r2SCAN predicts that InHf6N3 (space group P21/m, #11) has a mean atomic volume of 16.0 Å^3/atom.
PBEsol gives a (1 1 1)-oriented surface of A15 Nb3Pt (space group Pm-3n, #223) a work function Φ of 3.98 eV.